gaseous CrBr⁺, quintet, cation of: chromium monobromide
functional: ωB97X-D3(BJ)
Cr-Br distance: 2.256 Å

gaseous CrBr2
functional: PBE0-D3(BJ)
Cr-Br distance (centre to ligand): 2.313 Å
intrinsic atomic orbital charge on the central Cr: 1.03 e
Bader charge on the central Cr: 1.19 e